yttrium copper sulfide (YCuS₂) (space group Pnma, No. 62), point defect Se_S (4-fold site), 1 in 16 by DFT (r2SCAN) → unit-cell edge length a 13.51 Å, lattice parameter b 3.951 Å, unit cell dimension c 6.254 Å, mean separation between the doped site and its nearest neighbour (NN) 2.418 Å, relative change in volume per atom 0.789 %
silver hafnium chloride (Ag₂HfCl₆), neutral point defect V_Hf in a sheet, 36-atom cell by DFT-PBEsol → M_tot per cell 4 Bohr magnetons, largest atomic spin magnetic moment 0.254 Bohr magnetons
In-Al compound In₆Al₇ (space group R-3m, No. 166) by HSE12s → near-Fermi-level density of states (DOS, window half-width ≈ 0.4 eV) 0.354 states/eV per atom
C14 NbCo2 (space group P63/mmc), Ir substituting for Co (site 1 of 2), 1 in 24 by DFT-PBEsol → ΔE_sub -0.49 eV
zirconium copper arsenide (Zr₄CuAs) (space group P4/mcc, No. 124), point defect Li_Cu, 1 in 4 by GAM (remark: doubtful: it includes the strain energy of another functional's geometry) → ΔE_sub 1.08 eV
ordered CdS₀.₄Se₀.₆(100) (space group Imm2, No. 44), 4.2 Å film by DFT-PBEsol → theoretical smallest valence-to-conduction band gap at the same k-point 1.948 eV
strontium lead telluride (SrPb₂Te₃) (space group C2/m, No. 12) by BLYP → theoretical bandgap energy 1.33 eV
NbSi₄C₅ (space group I-4m2, No. 119) by r2SCAN+rVV10 → near-Fermi-level density of states (DOS, window half-width ≈ 0.4 eV) 0.287 states/eV per atom
Zr₃GeO₈ (space group I-42m, No. 121), point defect Cr_Ge, 1 in 4 by hybrid DFT (HSE06) → ΔE_sub 0.02 eV
RbO4Br (space group Pnma), neutral H interstitial, 48-atom cell by rev-vdW-DF2 → M_tot per cell 1 Bohr magnetons, largest atomic spin magnetic moment 0.466 Bohr magnetons
potassium manganese iodide (K₂MnI₅) (space group I4mm, No. 107) by r2SCAN+rVV10 → magnetization M 0.50 μB/atom
Au-In-Sn compound Au₇In₆Sn₂ (space group R3, No. 146), point defect Sb_Sn (10-fold site), 1 in 4 by DFT (r2SCAN) → near-Fermi-level density of states (DOS, window half-width ≈ 0.4 eV) 0.353 states/eV per atom